Calculated properties

CaAl (space group P6₃/mmc) by DFT-r2SCAN => volume 31.8 Å³ per atom